Calculated properties

Formula; System; Functional; Remark; Result
Al in place of one Mo atom in the top plane of the stepped Mo(321) surface; -; rev-vdW-DF2; this method missed its lab check on pure metals; "substitution energy (Al taken from solid Al, Mo returned to solid Mo) -1.48 eV; segregation energy (from the like site 4.0 Å deep, negative if this site is favored) -1.00 eV"
N in place of one Si atom 4.5 Å below the Si-terminated hexagonal MoSi2(10-11) surface; off-site relaxation of N; RPBE on rescaled rev-vdW-DF2 geometries; the same calculation in rev-vdW-DF2 missed its lab check on pure metals; substitution energy (N taken from gaseous NH3 minus 3/2 H2, Si returned to solid Si) 4.05 eV